First-principles data

Compound; Case; Functional; Remark; Ga 1s binding energy shift without final-state effects, relative to the Ga average in the defect-free film [eV]; Initial-state Ga 1s core-level shift (CLS) from the same atom's binding energy in the pristine structure [eV]
amorphous GaZnO_x (Ga/Zn = 2/1); "Ga atom (bonded to 5 O; 3.13 Å from the defect) at interstitial H (charge -1; as H on metal; nearest metals Ga at 1.6 Å, Zn at 2.1 Å, Ga at 2.3 Å, Ga at 2.9 Å and Ga at 3.1 Å)"; DFT (r2SCAN); "not checked against measurements; a learned potential made the glass; usually not the lowest form at this charge; includes a lasting rearrangement of the glass; without the cell's charged background, about 0.2 eV higher per unit of positive charge; with the core hole its sign may differ"; -0.30; -0.19
amorphous indium gallium zinc oxide with an atomic ratio of In:Ga:Zn = 2:3:1; "Ga atom (with a share of the trapped electrons; neighbours O at 1.90, 1.97, 1.97 and 2.00 Å; nearest metal Ga at 2.91 Å; 1.83 Å from the defect) at an O vacancy (charge 0; the missing O was bonded to 1 In and 2 Ga; nearest metals In at 1.6 Å, Ga at 1.8 Å, Ga at 2.1 Å, In at 2.9 Å and In at 3.6 Å)"; DFT (r2SCAN); "not checked against measurements; a learned potential made the glass; with the core hole its sign may differ"; 0.32; 0.34
amorphous Ga-Zn oxide (Ga:Zn = 5:1); "Ga atom (bonded to 4 O; 2.48 Å from the defect) at interstitial H (charge +1; as a hydroxyl; nearest metals Ga at 2.4 Å, Ga at 2.5 Å, Ga at 2.7 Å, Ga at 3.1 Å and Ga at 3.4 Å)"; DFT (r2SCAN); "not checked against measurements; a learned potential made the glass; includes a lasting rearrangement of the glass; without the cell's charged background, about 0.2 eV higher per unit of positive charge; with the core hole its sign may differ"; 0.15; 0.21
Ga2O3 (amorphous); "Ga atom (bonded to 5 O; 3.62 Å from the defect) at an O vacancy with one H 3.0 Å away (charge -1; as H on metal; the missing O was bonded to 3 Ga; the metals nearest to the vacant site are Ga at 1.0 Å, Ga at 1.8 Å, Ga at 2.5 Å, Ga at 3.0 Å and Ga at 3.2 Å)"; DFT (r2SCAN); "not checked against measurements; a learned potential made the glass; metals trap two of the electrons; includes a lasting rearrangement of the glass; without the cell's charged background, about 0.2 eV higher per unit of positive charge; with the core hole its sign may differ"; -0.02; -0.02
amorphous InGaO_x (In/Ga = 1/5); "Ga atom (bonded to 4 O; 3.05 Å from the defect) at interstitial H (charge -1; as H on metal; nearest metals Ga at 1.6 Å, Ga at 1.9 Å, Ga at 2.6 Å, Ga at 2.9 Å and Ga at 3.0 Å)"; DFT (r2SCAN); "not checked against measurements; a learned potential made the glass; usually not the lowest form at this charge; without the cell's charged background, about 0.2 eV higher per unit of positive charge; with the core hole its sign may differ"; 0.30; -0.03
amorphous indium gallium zinc oxide with an atomic ratio of In:Ga:Zn = 1:4:1; "Ga atom (bonded to 6 O; 3.83 Å from the defect) at an O vacancy holding one H (charge -1; as H on metal; the missing O was bonded to 2 Ga; nearest metals Ga at 1.9 Å, Ga at 2.3 Å, Zn at 2.6 Å, Ga at 2.9 Å and Zn at 3.0 Å)"; DFT (r2SCAN); "not checked against measurements; a learned potential made the glass; metals trap two of the electrons, and in HSE06 such forms are almost never as stable as charge +1; without the cell's charged background, about 0.2 eV higher per unit of positive charge; with the core hole its sign may differ"; -0.76; -0.15
amorphous In-Ga oxide (In:Ga = 1:1); "Ga atom (bonded to 4 O; 3.71 Å from the defect) at an O vacancy (charge 0; the missing O was bonded to 1 In and 2 Ga; nearest metals Ga at 1.4 Å, In at 1.9 Å, Ga at 2.2 Å, In at 3.6 Å and Ga at 3.7 Å)"; DFT (r2SCAN); "not checked against measurements; a learned potential made the glass; with the core hole its sign may differ"; 0.16; 0.18